interstitial H in a non-crystalline In-Sn-Zn mixed oxide (In:Sn:Zn = 1:1:1 by moles of metal), 150-atom sample no. 4
functional: r²SCAN + transition-state theory
remark: a learned potential made the glass; the activation energy is too high, to judge by measurements on In-Ga-Zn oxides
log10 of the defect's diffusivity in cm²/s (charge +1, at 100 °C): -17.8
log10 of the defect's diffusivity in cm²/s (charge +1, at 200 °C): -14.3
log10 of the defect's diffusivity in cm²/s (charge +1, at 300 °C): -12.1
log10 of the defect's diffusivity in cm²/s (charge +1, at 400 °C): -10.5